DFT results

Crystal, Space group, Case, Theory, Remark, Result
anti-CdI2-type Ti2O, P-3m1, +1.5% shear strain between [11-20] and [1-100], rVV10, -, density of states within about 0.2 eV of the Fermi level 0.360 states/eV per atom; mean Fermi velocity 3.791 10⁵ m/s; energy relative to the unstrained cell 1.021 meV/atom; shear stress 1.738 GPa
TaAl, I41/amd, -, r2SCAN, -, "density of states within about 0.2 eV of the Fermi level 0.529 states/eV per atom; mean Fermi velocity 5.354 10⁵ m/s; Drude plasma energy (mean over directions) 5.092 eV; Drude plasma energy (in the basal plane) 4.262 eV; Drude plasma energy (along c) 6.439 eV; resistivity times mean free path, ρλ (mean over directions) 11.25 10⁻¹⁶ Ω m²"
Ti7Au, P4/mmm, -, LDA, -, density of states within about 0.2 eV of the Fermi level 1.719 states/eV per atom
Ta4MoPd, P4/mmm, -, HSE06, -, density of states within about 0.2 eV of the Fermi level 0.732 states/eV per atom
Ga4N2PAs, R3m, on the lattice of Al4N2PAs, r2SCAN, -, density of states within about 0.2 eV of the Fermi level 0.058 states/eV per atom
CoCu, Pm-3m, -, HISS, -, density of states within about 0.2 eV of the Fermi level 0.341 states/eV per atom; spin polarisation near the Fermi level -33.73 %; largest spin moment on one atom 2.474 μB
KGeO3, P4mm, on the lattice of KSnO3, r²SCAN-L, "doubtful: the average over energy may be far from the value at the Fermi level itself, and can even change the other way", density of states within about 0.2 eV of the Fermi level 1.813 states/eV per atom
CoPdNi4, Cmmm, +1.5% biaxial strain in the (001) plane, PBEsol, -, "density of states within about 0.2 eV of the Fermi level 1.391 states/eV per atom; spin polarisation near the Fermi level -79.03 %; largest spin moment on one atom 1.870 μB; energy relative to the unstrained cell 4.200 meV/atom; mean in-plane stress, positive in tension 3.822 GPa"
LaGaZn, C2/m, -, SG4, -, density of states within about 0.2 eV of the Fermi level 0.499 states/eV per atom
ScHf2N3, P-3m1, -, SOGGA, -, density of states within about 0.2 eV of the Fermi level 0.243 states/eV per atom
PdIn2SnBi, P3m1, on the lattice of CuIn2SnBi, r2SCAN, -, density of states within about 0.2 eV of the Fermi level 0.422 states/eV per atom
NbTa2W3, P2/m, -, AM05, -, density of states within about 0.2 eV of the Fermi level 0.758 states/eV per atom